First-principles data

ordered In2STe1.5Se0.5 (P1) by HSE06 (remark: without LO-TO splitting) -> highest zone-center phonon frequency 343 cm-1
NaInSTe (Cc) by r2SCAN -> formation energy -0.9 eV/atom